DFT results

Q: What does DFT-PBEsol give for cubic SrTiO3 [Pm-3m] (+4.5% biaxial strain in the (001) plane, other dimensions held)?
A: The lowest optical-branch frequency at the BZ center (negative for an imaginary mode) is -279.2 cm-1.

Q: What does DFT-PBE give for a two-dimensional crystal of MoSeTe (under an in-plane biaxial strain of +1%)?
A: The strain-induced change in total energy is 2.435 meV atom⁻¹ and the avg. in-plane σ_2D (tension > 0) is 1.109 N/m.

Task: estimate the SevenNet-0 (machine-learned potential) result for rhombohedral CoMnNb₂Sb₂ [R3m].
Answer: elastic modulus C44 46.84 GPa, Poisson's ratio (Voigt–Reuss–Hill average) 0.399, longitudinal sound velocity v_l (polycrystalline) 4.826 km/s, transverse acoustic velocity v_T in polycrystalline form 1.977 km/s and Debye temperature (elastic) 254.7 K

Task: estimate the DFT-PBEsol result for FeNiB [Fmmm].
Answer: total magnetic moment per atom 0.55 μB/atom

Q: What does PET-OMat-S+D3(BJ) (machine-learned potential) give for monoclinic AlGa₅Sb₆ [Cm]?
A: The formation enthalpy is -0.08 eV/atom.

Task: estimate the DFT-PBEsol result for bcc Fe [Im-3m].
Answer: total magnetic moment per atom 2.12 μB/atom
In experiments on Fe (Im-3m), the saturation moment per atom is 2.216 μB (near 0 K).

Task: estimate the PET-OMat-S (machine-learned potential) result for orthorhombic Al₉HfTaTi [Fmm2] (remark: without LO-TO splitting).
Answer: highest-frequency Γ mode without LO–TO splitting 356 cm-1

Q: What does SCAN give for CoZnO2 [Cm]?
A: The maximum local spin moment is 2.525 Bohr magnetons.